Calculated properties

r2SCAN meta-GGA predicts that LaNbN2 in P63/mmc has an energy of formation of -1.35 eV/atom.
r2SCAN meta-GGA predicts that a neutral chromium vacancy (V_Cr) in CrInMgSe4 in Imma (Cr-rich limit) has a defect formation energy of 4.70 eV.